DFT results

Sr2RuSnO6 in I4/m, +1.6% uniaxial strain along [001], other dimensions held; SevenNet-0 (machine-learned potential); energy relative to the unstrained cell: 2.519 meV/atom; uniaxial stress, positive in tension: 3.676 GPa
ZnAs in Pbca, +2.4% uniaxial strain along [010]; DFT (PBE); energy relative to the unstrained cell: 3.369 meV/atom; uniaxial stress, positive in tension: 2.380 GPa
Sn3SiO8 in Cmmm, +1% uniaxial strain along [001]; rigid-ion Morse (force field); energy relative to the unstrained cell: 1.268 meV/atom; uniaxial stress, positive in tension: 3.678 GPa
defect chalcopyrite CdAl2Te4, +2% uniaxial strain along [100]; MACE-MPA-0 (machine-learned potential); energy relative to the unstrained cell: 1.134 meV/atom; uniaxial stress, positive in tension: 0.535 GPa
CrTiHfN3 in P3m1, +2% biaxial strain in the (0001) plane, other dimensions held; SevenNet-0 (machine-learned potential); energy relative to the unstrained cell: 17.12 meV/atom; mean in-plane stress, positive in tension: 12.68 GPa
tetragonal perovskite PbTiO3, +2% biaxial strain in the (110) plane; MACE-MPA-0 (machine-learned potential); energy relative to the unstrained cell: 5.879 meV/atom; mean in-plane stress, positive in tension: 3.182 GPa
Ge2Si in I-4m2, +1% biaxial strain in the (110) plane; PET-MAD-S 1.6 (machine-learned potential); energy relative to the unstrained cell: 1.665 meV/atom; mean in-plane stress, positive in tension: 1.185 GPa
tetragonal NaNbO3 in P4/mbm, -1% biaxial strain in the (110) plane; DFT (PBE); energy relative to the unstrained cell: 3.628 meV/atom; mean in-plane stress, positive in tension: -4.432 GPa